With r2SCAN meta-GGA, we obtain for InAgHf2O6 (space group I-42m) a crystal density of 8.933 g/cm3, an average nearest-neighbour interatomic distance of 2.136 Å, a cell length a of 5.555 Å, a unit-cell edge length c of 8.139 Å and a ⟨d_NN⟩ (Hf site, 6-fold coordination) of 2.068 Å. Calculations on ordered Ge0.25Sn0.75O2 (space group Immm) with DFT (PBEsol) yield a crystal density of 6.728 g/cm3, an average nearest-neighbour interatomic distance of 1.969 Å, a cell length a of 6.257 Å, a lattice constant b of 6.617 Å, a unit-cell edge length c of 6.638 Å and a ⟨d_NN⟩ (Sn site, 6-fold coordination) of 2.056 Å. With DFT (PBEsol), we obtain for GaAl5P6 (space group Cm) a crystal density of 2.647 g/cm3, an average nearest-neighbour interatomic distance of 2.366 Å, a cell length a of 16.84 Å, a lattice constant b of 3.866 Å, a unit-cell edge length c of 7.731 Å and a β angle of the conventional unit cell of 103.3 deg. With DFT (PBE), we obtain for Cu2InScO4 (space group P-3m1) a crystal density of 5.352 g/cm3, an average nearest-neighbour interatomic distance of 1.922 Å, a cell length a of 3.299 Å, a unit-cell edge length c of 11.55 Å and a ⟨d_NN⟩ (Sc site, 6-fold coordination) of 2.149 Å. Calculations on CePbGa2O6 (space group R32) with DFT (PBE) yield a crystal density of 7.989 g/cm3, an average nearest-neighbour interatomic distance of 2.074 Å, a cell length a of 5.583 Å, a unit-cell edge length c of 13.46 Å and a ⟨d_NN⟩ (Ga site, 6-fold coordination) of 2.018 Å. Calculations on C5Si9 (space group R3m) with DFT (PBE) yield a crystal density of 2.970 g/cm3, an average nearest-neighbour interatomic distance of 1.926 Å, a cell length a of 2.896 Å, a unit-cell edge length c of 72.23 Å and a ⟨d_NN⟩ (C site, 4-fold coordination) of 1.817 Å. With DFT-LDA, we obtain for MgPbSe2 (space group P3m1) a crystal density of 5.281 g/cm3, an average nearest-neighbour interatomic distance of 2.633 Å, a cell length a of 4.215 Å, a unit-cell edge length c of 7.961 Å and a ⟨d_NN⟩ (Pb site, 4-fold coordination) of 2.914 Å. In the lab, Pt2Ga3 (P-3m1) shows a = 4.22, c = 5.17 Å (D5_13). Calculations on Pt2Ga3 (space group P-3m1) with r2SCAN meta-GGA yield a crystal density of 12.15 g/cm3, an average nearest-neighbour interatomic distance of 2.524 Å, a cell length a of 4.248 Å, a unit-cell edge length c of 5.242 Å and a d_avg (Ga site to first-shell neighbours) of 2.777 Å. With DFT (PBE), we obtain for Ga5AlSb6 (space group P3m1) a crystal density of 5.082 g/cm3, an average nearest-neighbour interatomic distance of 2.692 Å, a cell length a of 4.403 Å, a unit-cell edge length c of 21.53 Å and a ⟨d_NN⟩ (Sb site, 4-fold coordination) of 2.694 Å. Experimentally, unstrained NiSi (B31 (MnP type), Pnma) has a density of 5.86 g/cm³. Calculations on B20 nickel monosilicide (space group P2_13) (-0.8% biaxial strain in the (001) plane) with DFT (PBE) yield a crystal density of 6.280 g/cm3, an average nearest-neighbour interatomic distance of 2.362 Å, a shortest Ni–neighbor distance in the first coordination shell of 2.362 Å, a maximum distance from Ni to its first-shell neighbors of 2.460 Å and a strain component in the direction normal to (001) of 1.109 %. Calculations on TiTaMo2 (space group P4/mmm) with DFT (PBE) yield a crystal density of 10.65 g/cm3, an average nearest-neighbour interatomic distance of 2.769 Å, a cell length a of 3.204 Å, a unit-cell edge length c of 6.389 Å and a ⟨d_NN⟩ (Mo site, 14-fold coordination) of 2.956 Å. With DFT (PBEsol), we obtain for InPb (space group Pm-3m) a crystal density of 9.657 g/cm3, an average nearest-neighbour interatomic distance of 3.301 Å, a cell length a of 3.811 Å and a ⟨d_NN⟩ (Pb site, 8-fold coordination) of 3.301 Å.